formula  space group  case  functional  shortest As–Zn separation, defect charge 0 [Å]  off-center distance of the As dopant, charge state 0 [Å]
MgZnSe2  P-4m2, No. 115  arsenic at the selenium position, ordered alloy  DFT-HSE06  2.42  0.14